First-principles data

transition-state theory on HSE06-D3(BJ)//r2SCAN+rVV10 with a CCSD(T) cluster correction predicts that the etch step (*N)2(*NH)SnF + HF(g) → (*N)2SnF2···*NH2 (HF adding across the Sn-N back bond (to *NH); Sn in place of the reacting Si atom) on β-Si3N4(0001) with 6.0 NH2 and 6.0 NH per nm² (1.50 nm² cell) (remark: r2SCAN+rVV10 missed its lab check on barriers; the saddle may be that of another motion) has a log10 of the rate of passage through the TS in s⁻¹ per free site from the gas-phase reactant at 1 Torr and 250 °C of 0.7, a log10 of the rate of passage through the TS in s⁻¹ per free site from the gas-phase reactant at 1 Torr and 600 °C of 1.3, a log10 of the forward rate constant (s⁻¹) at 25 °C, starting from the adsorbed reactant of -2.1, a log10 of the forward rate constant (s⁻¹) at 250 °C, starting from the adsorbed reactant of 4.0 and a log10 of the forward rate constant (s⁻¹) at 600 °C, starting from the adsorbed reactant of 7.3.
transition-state theory on rev-vdW-DF2//r2SCAN+rVV10 predicts that the reaction SiCl4(g) → SiCl3* + Cl* (dissociative adsorption) at the two atoms of one dimer (bare Ge and bare Ge) on otherwise H-terminated Ge(001)-(2×1) (2.56 nm² supercell) (remark: r2SCAN+rVV10 missed its lab check on barriers) has a log rate (base 10, s⁻¹ per free site) with the gas at 1 Torr as the initial state, at 300 °C of -0.2, a log rate (base 10, s⁻¹ per free site) with the gas at 1 Torr as the initial state, at 400 °C of 0.1, a log rate (base 10, s⁻¹ per free site) with the gas at 1 Torr as the initial state, at 500 °C of 0.3, a base-10 logarithm of the rate constant (s⁻¹) at 300 °C, with the adsorbed state as the initial state of 7.5, a base-10 logarithm of the rate constant (s⁻¹) at 400 °C, with the adsorbed state as the initial state of 8.2 and a base-10 logarithm of the rate constant (s⁻¹) at 500 °C, with the adsorbed state as the initial state of 8.7.
transition-state theory on r2SCAN+rVV10 gives the etch step (*O)3Si(OCH3) + H2O(g) → (*O)3Si(OH) + CH3OH(g) (H2O replacing OCH3) on α-cristobalite SiO₂(101) slab terminated by 4.9 single Si–OH groups per nm² of surface (cell area 1.63 nm²) (remark: this method missed its lab check on barriers) a log10 of the rate of passage through the TS in s⁻¹ per free site from the gas-phase reactant at 1 Torr and 250 °C of -6.7, a log10 of the rate of passage through the TS in s⁻¹ per free site from the gas-phase reactant at 1 Torr and 600 °C of -3.3, a log10 of the forward rate constant (s⁻¹) at 25 °C, starting from the adsorbed reactant of -13.1, a log10 of the forward rate constant (s⁻¹) at 250 °C, starting from the adsorbed reactant of -2.3 and a log10 of the forward rate constant (s⁻¹) at 600 °C, starting from the adsorbed reactant of 3.4.
transition-state theory on rev-vdW-DF2//r2SCAN+rVV10 gives the reaction SiH4(g) → SiH3* + H* (dissociative adsorption) at the two atoms of one dimer (bare Si and bare Si) on otherwise Br-covered Si(001)-2×1 (2.36 nm² cell) (remark: r2SCAN+rVV10 missed its lab check on barriers) a log rate (base 10, s⁻¹ per free site) with the gas at 1 Torr as the initial state, at 400 °C of 3.8, a log rate (base 10, s⁻¹ per free site) with the gas at 1 Torr as the initial state, at 600 °C of 3.6, a log rate (base 10, s⁻¹ per free site) with the gas at 1 Torr as the initial state, at 800 °C of 3.5, a log rate (base 10, s⁻¹ per free site) with the gas at 1 Torr as the initial state, at 1000 °C of 3.5, a base-10 logarithm of the rate constant (s⁻¹) at 400 °C, with the adsorbed state as the initial state of 10.3 and a base-10 logarithm of the rate constant (s⁻¹) at 600 °C, with the adsorbed state as the initial state of 10.8.
transition-state theory on rev-vdW-DF2//r2SCAN+rVV10 gives the reaction C2H4(g) → C2H4* (addition to dangling bonds; one C atom bonds to each site) at an atom of a step's edge and the lower terrace's nearest (bare C and bare Si) on otherwise H-terminated 4H-SiC(0001) with bilayer steps (2.62 nm² supercell) (remark: r2SCAN+rVV10 missed its lab check on barriers) a log rate (base 10, s⁻¹ per free site) with the gas at 1 Torr as the initial state, at 1100 °C of 3.1, a log rate (base 10, s⁻¹ per free site) with the gas at 1 Torr as the initial state, at 1350 °C of 3.2 and a log rate (base 10, s⁻¹ per free site) with the gas at 1 Torr as the initial state, at 1600 °C of 3.3.
transition-state theory on HSE06-D3(BJ)//r2SCAN+rVV10 gives the etch step (*Si)2(*SiH)GeH + Cl2(g) → (*Si)2GeHCl + *SiHCl (Cl2 breaking the Ge-Si dimer bond) on Si₀.₅Ge₀.₅(100)-(2×1), with one H on each dimer atom (1.22 nm² cell, Ge site starting with one 1.54 Å bond to H and 2.40, 2.41 and 2.44 Å bonds to Si) (remark: r2SCAN+rVV10 missed its lab check on barriers; a lower path may exist; one random arrangement of the alloy) a lg(r/s⁻¹) per free surface site at 25 °C, starting from the gas at a pressure of 1 Torr of -1.9, a lg(r/s⁻¹) per free surface site at 250 °C, starting from the gas at a pressure of 1 Torr of 0.2, a lg(r/s⁻¹) per free surface site at 600 °C, starting from the gas at a pressure of 1 Torr of 1.5, a base-10 logarithm of the forward rate constant in s⁻¹ at 25 °C, with the adsorbed state as the initial state of 3.9, a base-10 logarithm of the forward rate constant in s⁻¹ at 250 °C, with the adsorbed state as the initial state of 7.6 and a base-10 logarithm of the forward rate constant in s⁻¹ at 600 °C, with the adsorbed state as the initial state of 9.5.
transition-state theory on rev-vdW-DF2//r2SCAN+rVV10 predicts that the reaction SiHCl3(g) → SiHCl2* + Cl* (dissociative adsorption) at the two atoms of one dimer (bare Si and bare Si) on Si₀.₇₅Ge₀.₂₅(001)-(2×1) with H background coverage around the reaction site, fully strained to Si (−1.0%) (2.36 nm² supercell) (remark: r2SCAN+rVV10 missed its lab check on barriers; one random arrangement of the alloy) has a log rate (base 10, s⁻¹ per free site) with the gas at 1 Torr as the initial state, at 400 °C of 1.6, a log rate (base 10, s⁻¹ per free site) with the gas at 1 Torr as the initial state, at 600 °C of 1.6, a log rate (base 10, s⁻¹ per free site) with the gas at 1 Torr as the initial state, at 800 °C of 1.6, a log rate (base 10, s⁻¹ per free site) with the gas at 1 Torr as the initial state, at 1000 °C of 1.6, a base-10 logarithm of the rate constant (s⁻¹) at 400 °C, with the adsorbed state as the initial state of 10.2 and a base-10 logarithm of the rate constant (s⁻¹) at 600 °C, with the adsorbed state as the initial state of 10.6.
transition-state theory on r2SCAN+rVV10 gives the ligand transfer F* + Hhfac → hfac* + HF, which hands hfac to a top Zr atom (originally bonded to 5 F and 3 O) on fluorine-terminated m-ZrO₂(1̄11) with a F surface density of 18.0 nm⁻² (1.33 nm² supercell) (remark: this method missed its lab check on barriers; a lower path may exist; the starting site has a lower form; the surface is metastable, as it has a lower form) a lg(r/s⁻¹) per free surface site at 150 °C, starting from the gas at a pressure of 1 Torr of -6.3, a lg(r/s⁻¹) per free surface site at 250 °C, starting from the gas at a pressure of 1 Torr of -5.1, a lg(r/s⁻¹) per free surface site at 350 °C, starting from the gas at a pressure of 1 Torr of -4.3, a base-10 logarithm of the forward rate constant in s⁻¹ at 150 °C, with the adsorbed state as the initial state of -1.3, a base-10 logarithm of the forward rate constant in s⁻¹ at 250 °C, with the adsorbed state as the initial state of 1.4 and a base-10 logarithm of the forward rate constant in s⁻¹ at 350 °C, with the adsorbed state as the initial state of 3.2.
transition-state theory on ωB97M-V//r2SCAN+rVV10 gives the reaction SiH4(g) → SiH3* + H* (dissociative adsorption; SiH3 goes to the N atom and H to the Al atom) at two bonded surface atoms (bare Al and bare N) on clean (101̄0) surface of AlN (1.23 nm² supercell) (remark: r2SCAN+rVV10 missed its lab check on barriers) a log rate (base 10, s⁻¹ per free site) with the gas at 1 Torr as the initial state, at 1100 °C of 4.2, a log rate (base 10, s⁻¹ per free site) with the gas at 1 Torr as the initial state, at 1350 °C of 4.0, a log rate (base 10, s⁻¹ per free site) with the gas at 1 Torr as the initial state, at 1600 °C of 4.0, a base-10 logarithm of the rate constant (s⁻¹) at 1100 °C, with the adsorbed state as the initial state of 11.6 and a base-10 logarithm of the rate constant (s⁻¹) at 1350 °C, with the adsorbed state as the initial state of 11.7.
transition-state theory on RPBE//r2SCAN+rVV10 gives the etch step CH3F(g) → CH3 (on 3 Ti) + F (on 3 Ti) (CH3F breaking its C-F bond) on pristine Ti(0001) surface (1.19 nm² supercell) (remark: not checked against measurements; its electronic state is in doubt; r2SCAN+rVV10's magnetism here may be an artefact) a lg(r/s⁻¹) per free surface site at 25 °C, starting from the gas at a pressure of 1 Torr of -4.2, a lg(r/s⁻¹) per free surface site at 250 °C, starting from the gas at a pressure of 1 Torr of -1.0 and a lg(r/s⁻¹) per free surface site at 600 °C, starting from the gas at a pressure of 1 Torr of 1.0.
transition-state theory on r2SCAN+rVV10 predicts that the ligand transfer F* + CCl4 → Cl* + CFCl3, which hands Cl to a top Al atom (originally bonded to 6 F) on six-coordinate site of α-AlF₃(011̄2) (1.92 nm² supercell) (remark: this method missed its lab check on barriers; a higher saddle may lie on the way; the barrier may be largely the molecule's release from another site; the saddle may be that of another motion) has a lg(r/s⁻¹) per free surface site at 150 °C, starting from the gas at a pressure of 1 Torr of -1.1, a lg(r/s⁻¹) per free surface site at 250 °C, starting from the gas at a pressure of 1 Torr of -0.6, a lg(r/s⁻¹) per free surface site at 350 °C, starting from the gas at a pressure of 1 Torr of -0.2, a base-10 logarithm of the forward rate constant in s⁻¹ at 150 °C, with the adsorbed state as the initial state of 2.8, a base-10 logarithm of the forward rate constant in s⁻¹ at 250 °C, with the adsorbed state as the initial state of 4.7 and a base-10 logarithm of the forward rate constant in s⁻¹ at 350 °C, with the adsorbed state as the initial state of 6.0.
transition-state theory on r2SCAN+rVV10 predicts that the reaction SiHCl3(g) → SiHCl2* + Cl* (dissociative adsorption) at the two atoms of one dimer (bare Si and bare Si) on Si(001) 2×1 surface, H-terminated away from the reaction site, with one Ga atom immediately beneath the site (2.36 nm² supercell) (remark: this method missed its lab check on barriers) has a log rate (base 10, s⁻¹ per free site) with the gas at 1 Torr as the initial state, at 400 °C of 0.0, a log rate (base 10, s⁻¹ per free site) with the gas at 1 Torr as the initial state, at 600 °C of 0.4, a log rate (base 10, s⁻¹ per free site) with the gas at 1 Torr as the initial state, at 800 °C of 0.7, a log rate (base 10, s⁻¹ per free site) with the gas at 1 Torr as the initial state, at 1000 °C of 0.9, a base-10 logarithm of the rate constant (s⁻¹) at 400 °C, with the adsorbed state as the initial state of 8.6 and a base-10 logarithm of the rate constant (s⁻¹) at 600 °C, with the adsorbed state as the initial state of 9.4.